Computed values

## bare Ir(111) surface, band of the antisymmetric Ir-O stretch of O bonded to three Ir (2 modes per cell) at the reacting site after the step RuO4 → RuO3* + O*, 1.0 nm² surface cell
rev-vdW-DF2 results
remark: such values missed their lab check in r2SCAN+rVV10; the product may have lower forms
harmonic vibrational frequency (intensity-weighted average): 351 cm-1

## amorphous ternary oxide containing indium and gallium in a mole ratio of 1 to 5, O atom (bonded to 3 Ga; 3.17 Å from the defect) at an O vacancy (charge +2; the missing O was bonded to 1 In and 2 Ga; nearest metals In at 2.3 Å, Ga at 2.5 Å, Ga at 2.9 Å, Ga at 3.1 Å and Ga at 3.3 Å)
HSE06 on r²SCAN geometries results
remark: such values missed their lab check; a learned potential made the glass; includes a lasting rearrangement of the glass
NQCC C_Q for ¹⁷O: 5.08 MHz

## m-ZrO2, N(O)–Ti(Zr) complex, charge 0, spin 1/2, on the O site with 3 Zr at a mean 2.09 Å, about C1 symmetry, nucleus: Ti with 6 O at 1.86 to 2.35 Å and 1 N at 1.96 Å, part of the defect, 1.96 Å from the atom with the most spin
r²SCAN on HSE06 geometries results
remark: this charge is never the stable one
Voronoi spin population of the atom: -0.030 electrons

## zircon-type ZrSiO4, F(O) defect, μ_tot(q = +1) = 0 μB, μ_tot(q = 0) = 1 μB
HISS results
remark: one charge is never the lowest (negative U); such barriers missed their lab check, and real ones can be far lower
classical activation energy for electron capture at charge +1, from the CC diagram: 0.00 eV
electron capture barrier from Marcus theory (initial charge state +1): 0.00 eV

## pristine W(110), Br atom (bonded to 3 W of the surface; one of 2 alike) of reacted Br2 (split into 2 × Br (on W)), at a coverage of 0.88/nm²
RPBE ΔSCF on r²SCAN+rVV10 geometries results
remark: its lab check passed, but had no case like this; other products may be lower
Br 3d5/2 binding energy (referenced to the Fermi level, calibrated to one measured line): 69.91 eV

## regular In-O bond near the interface of Al2O3-covered In0.5Ga0.5As(001) (cation-terminated), 0.5 Å into the amorphous Al2O3 from interface 1, the upper cation-terminated (001) face of In0.5Ga0.5As against Al2O3, total charge 0, reaction: among the atoms of In-O + H2, a step that breaks As-In, As-In, Ga-O, In-O and H-H and forms In-O, In-O, Ga-H and O-H
r²SCAN + harmonic transition-state theory results
remark: one path at one site in one model; a more direct path may be much lower; only H's modes are counted; no tunnelling; not checked against measurements
KIE (kH/kD) of the forward reaction at 125 °C: 2.6
KIE (kH/kD) of the forward reaction at 400 °C: 2.2

## cubic In2O3, Sn(In)–O(i) complex, charge 0, spin 1/2, on the In site with 6 O at a mean 2.19 Å, about C1 symmetry, nucleus: O with 4 In at 2.08 to 2.25 Å, 2.52 Å from the atom with the most spin
r²SCAN on HSE06 geometries results
remark: this charge is never the stable one
¹⁷O CQ: 1.15 MHz
Voronoi spin population of the atom: 0.030 electrons

## SiH2Cl2 adsorbed on bare diamond(100), with symmetric dimers (2×1), coverage 0.99 per nm², intact
r²SCAN+rVV10 results
remark: a lower magnetic state wasn't used; at best metastable, as a reacted form is lower in r2SCAN+rVV10
energy cost of deforming the surface to its adsorbed geometry: 0.00 eV
adsorbate deformation energy: 0.00 eV
adsorbate-surface interaction energy E_int at the adsorbed geometry: -0.41 eV
nonlocal correlation contribution to the adsorption energy (dispersion): -0.31 eV
ΔE_ZPE on adsorption: 0.01 eV
maximum harmonic frequency of the adsorbate: 2286 cm-1

## luzonite Ga3AlAs4 (space group P-43m), Rh(Ga) defect, chemically ordered alloy
DFT-HSE06 results
Rh–As nearest-neighbour bond length for charge +2: 2.37 angstrom
rhodium displacement from the lattice site in the +2 charge state: 0.02 angstrom
Rh–As nearest-neighbour bond length for charge +1: 2.39 angstrom
rhodium displacement from the lattice site in the +1 charge state: 0.10 angstrom
Rh–As nearest-neighbour bond length for charge -2: 2.40 angstrom
rhodium displacement from the lattice site in the -2 charge state: 0.21 angstrom

## cleavage of the Ge–O bond by HCl in water for the GeH(SiH3)2-OH cluster model of SiGe, 3 additional explicit water molecules, 1 M preassociated etchant, associative pathway
ωB97M-V/SMD//B3LYP-D4 results
remark: this method missed its lab check; no saddle was found, so a constrained structure stands in for it
relative electronic energy of TS2 (Ge-O scission, separated reactants as zero): -56.2 kJ/mol

## amorphous In-Ga-Zn oxide (In:Ga:Zn = 2:3:1), O atom (bonded to 3 Ga; 3.44 Å from the defect) at interstitial H (charge +1; as a hydroxyl; nearest metals Ga at 2.5 Å, In at 2.6 Å, Ga at 2.7 Å, In at 2.9 Å and Ga at 2.9 Å)
LAK on r²SCAN geometries results
remark: such values missed their lab check; a learned potential made the glass
NQCC C_Q for ¹⁷O: 5.59 MHz

## RuAl(110) slab with Al/Ru termination and a NO adsorbate layer, supercell area of 1.01 nm²
optB88-vdW//rev-vdW-DF2 results
remark: not checked against measurements; at best metastable in rev-vdW-DF2
E_ads per adsorbate at 9.9 nm⁻² (average, negative = bound): -2.43 eV
E_ads per adsorbate at 15.8 nm⁻² (average, negative = bound): -1.66 eV

## quartz (SiO2) (space group P3221), Al(Si)–F(i) complex, lowest formation energy configuration for each q
DFT-HSE06 results
remark: the pair may not be bound; not checked against measurements
change in defect formation energy at -1.5% volumetric strain under hydrostatic deformation, charge state -2, Fermi level at the VBM: 121 meV
change in defect formation energy at +1.5% volumetric strain under hydrostatic deformation, charge state -2, Fermi level at the VBM: -124 meV
formation enthalpy change of the defect in charge state -2 with -2% equibiaxial strain in the (001) plane, Fermi energy at the valence-band edge: 296 meV
formation enthalpy change of the defect in charge state -2 with +2% equibiaxial strain in the (001) plane, Fermi energy at the valence-band edge: -329 meV
formation energy at -1% strain under [100] uniaxial stress relative to the unstrained crystal, charge state -2, energetically most favourable orientation, Fermi level at the valence band maximum: 53 meV
formation energy at +1% strain under [100] uniaxial stress relative to the unstrained crystal, charge state -2, energetically most favourable orientation, Fermi level at the valence band maximum: -120 meV

## reaction H2* → 2 H* on Si-precovered (11.8 nm⁻²), Si-terminated TaSi2(10-12), supercell area of 1.53 nm²
harmonic transition-state theory on RPBE//rev-vdW-DF2 results
log10 of the forward rate constant in s⁻¹ at 200 °C: 3.7
log10 of the forward rate constant in s⁻¹ at 300 °C: 4.8
log10 of the forward rate constant in s⁻¹ at 400 °C: 5.5
log10 of the reverse rate coefficient in s⁻¹ per surface site at 300 °C, for unit coverages of the reacting species: -1.4
log₁₀ of the surface reaction probability per collision from the gas phase at 300 °C: -8.0

## amorphous LaAlO3, reaction La-O + CH3OH → La-OCH3 + H-O of one molecule with one La-O bond, at one 2.33 Å bond picked as typical, with the attacked La bonded to 7 O, and the leaving O to 1 Al and 2 La at angles of 98° and 131° to the bond, in the product
r²SCAN+rVV10 results
remark: a learned potential made the glass; other bonds change too; the attacked bond doesn't fully break
d(La–O) between the attacked and leaving atoms: 2.62 angstrom
distance between the attacked La and the O of the molecule: 2.74 angstrom
distance between the O of the molecule and the transferred H: 3.22 angstrom
distance d(O–H) between the leaving and transferred atoms: 0.97 angstrom

## 4H-SiC(0001), with one OH on each top Si atom, ordered monolayer of the aminosilane C15H35NOSi (O-H* + R-SiMe2(NMe2) → O-SiMe2R* + HNMe2, R = 11-hydroxyundecyl), surface density 2.04 molecules per nm², 1 in each cell
rev-vdW-DF2 results
remark: not checked against measurements; on the hexagonally stacked one of this polytype's two terraces; the reference surface relaxed to a lower form
average reaction energy per adsorbate (uncoated surface and gas as reference, negative = favourable): -0.95 eV
areal reaction energy ΔE/A (uncoated surface and gas as reference, ΔE < 0 favorable): -1.9 eV/nm²